Computed values

Q: What does r2SCAN meta-GGA give for cubic copper zinc telluride (Cu$_{3}$ZnTe$_{4}$) [P$\bar{4}$3m]?
A: The heat of formation is -0.1 eV/atom.

Task: estimate the r2SCAN+rVV10 result for monoclinic C$_{21}$H$_{12}$OSe$_{2}$ [P2/c].
Answer: heat of formation 0.0 eV/atom

Q: What does rSCAN give for cubic As$_{4}$GeS$_{8}$ [F$\bar{4}$3m]?
A: The heat of formation is -0.1 eV/atom.

Task: estimate the r2SCAN meta-GGA result for tetragonal Ba$_{5}$OSSb$_{2}$ [P4/mmm].
Answer: heat of formation -1.9 eV/atom